Computed values

According to PET-OMat-S (machine-learned potential), Ti2CoSi (F-43m) has a bulk modulus of 154 GPa.